According to DFT-PBEsol, a (10-10)-oriented surface of trigonal Nb2CN (P-3m1, No. 164) (10.4-Å-thick slab) has a work function of 3.59 eV.

At the DFT (LDA) level, the (100) surface of InCu3O2 (P2) (13.6 Å film) shows a work function of 4.39 eV.